Computed values

Q: What does HSE06 give for oxygen vacancy (V_O) close to the interface between amorphous La$_2$O$_3$ and amorphous SiO$_2$ (with the Fermi level at the a-La$_2$O$_3$ VBM and O$_2$ molecules as reference state, 1.6 Å into a-SiO$_2$ from interface 1, 2 silicon neighbors) (remark: one site in one model; the defect moves or rebonds away from this site; not converged with the cell's size; not checked against measurements)?
A: The formation energy, charge state +2 is 0.46 eV.

Task: estimate the r2SCAN result for interstitial O near the a-Al$_2$O$_3$/a-InGa$_3$Zn$_2$O$_8$ interface (6.9 Å inside a-InGa$_3$Zn$_2$O$_8$ from interface 2, coordinated by 2 O (q = +2) or by 1 Ga and 2 In (q = -2), E$_F$ = E$_V$ of a-InGa$_3$Zn$_2$O$_8$, O$_2$ molecule reference) (remark: one site in one model; not checked against measurements).
Answer: formation energy, charge state +2 0.19 eV, formation energy, charge state +1 0.40 eV and formation energy, charge state 0 1.12 eV

Q: What does r2SCAN+rVV10//rev-vdW-DF2 give for CH$_2$OH* on CO-precovered Ir(211), 9.1 CO nm⁻² (slab area 1.09 × 10⁻¹⁴ cm² per cell) (remark: the same calculation in rev-vdW-DF2 missed its lab check on clean surfaces; the layer rearranges into a higher form than its reference, and a lower one may exist)?
A: The ΔE$_f$ (vs. CH$_4$(g), H$_2$O(g), H$_2$(g)) is 1.19 eV.

Q: What does HISS give for interstitial H near the interface of Al2O3 on Al0.25Ga0.75N(0001) (5.1 Å into the amorphous Al2O3 from interface 1, the Ga face, (0001), of Al0.25Ga0.75N against Al2O3, bonded to 1 O at charge +1, bonded to 2 Al at charge -1, Fermi level at the VBM of Al0.25Ga0.75N, against H2 molecules) (remark: one site in one model; the H stays a proton, with its electrons on the stack's own atoms; not checked against measurements)?
A: The formation energy, charge state 0 is 2.31 eV.